First-principles data

Within DFT-HSE06, a (100)-oriented CdTe2Zn surface (#115) (terminated by ZnTe over CdTe, from the bulk band edges) is found to have an electron affinity χ of 3.86 eV.
Within DFT-HSE06, a (100)-oriented BiInSe5Sr2 surface (#36) (terminated by BiInSe5Sr2 over BiInSe5Sr2, from the bulk band edges) is found to have an electron affinity χ of 3.43 eV.
Within DFT-HSE06, a (021)-oriented F3InZn surface (#63) (terminated by F over Zn, from the bulk band edges) is found to have an electron affinity χ of 5.10 eV.
a (001)-oriented Ag2GeHgS2Te2 surface (#5) (terminated by half a layer of Hg over Te, from the bulk band edges) was studied in r2SCAN+rVV10, where its electron affinity χ equals 4.76 eV.
The (001) surface of Ba5Ru2O9(O2) (C2/c) (ending in half a plane of O over Ba and O, from the bulk band edges) was studied in DFT-HSE06, where its electron affinity χ equals 1.17 eV.
a (210)-oriented K2InCl5·H2O surface (#62) (terminated by H over KClO, from the bulk band edges) was studied in DFT-HSE06, where its electron affinity χ equals 2.55 eV.
Within DFT-HSE06, a (110)-oriented fluorite-type cobalt(II) fluoride surface (terminated by CoF2 over CoF2, from the bulk band edges) is found to have an electron affinity χ of 1.73 eV.
When ZnO (wurtzite, P63mc) is measured, the electron affinity is 4.35 eV. Within DFT-r2SCAN, the (10-10) face of zinc oxide (ZnO) (#186) (terminated by Zn2O2 over Zn3O3, from the bulk band edges) is found to have an electron affinity χ of 4.98 eV.
Within DFT-HSE06, the (110) surface of Ni2SiO4 (Pnma) (ending in half a plane of Ni over 2 O, SiO, O, Ni, half a plane of Ni and Ni, from the bulk band edges) is found to have an electron affinity χ of 0.05 eV.
Within DFT-HSE06, the (100) face of barium hydroxybromide (Ba(OH)Br) (#62) (terminated by H over Ba, from the bulk band edges) is found to have an electron affinity χ of 0.17 eV.
Within DFT-r2SCAN, the (110) surface of Y3GaO6 (Cmc21) (ending in O over Y, from the bulk band edges) is found to have an electron affinity χ of 1.16 eV.
Within DFT-r2SCAN, a (100)-oriented AgAsO5Zr surface (#15) (terminated by O over O and AgZrOAs, from the bulk band edges) is found to have an electron affinity χ of 3.92 eV.
Within r2SCAN+rVV10, the (100) surface of Zn3BeTe4 (P-43m) (ending in half a plane of Zn over 2 Te, from the bulk band edges) is found to have an electron affinity χ of 2.84 eV.
Within DFT-r2SCAN, a (010)-oriented AlP3Si surface (#62) (terminated by half a layer of P over SiP, from the bulk band edges) is found to have an electron affinity χ of 4.67 eV.
Within DFT-HSE06, a (110)-oriented B36CSc2Si9 surface (#8) (terminated by B over Sc, from the bulk band edges) is found to have an electron affinity χ of 3.74 eV.
Within DFT-HSE06, a (001)-oriented O6Sr2TiZr surface (#87) (terminated by Sr2O2 over ZrTiO4, from the bulk band edges) is found to have an electron affinity χ of 0.49 eV.